MgMnVF6 (P42nm); r2SCAN+U; average phonon frequency of the Mg atoms: 341 1/cm; average phonon frequency of the Mn atoms: 203 1/cm; average phonon frequency of the V atoms: 262 1/cm; average phonon frequency of the F atoms: 292 1/cm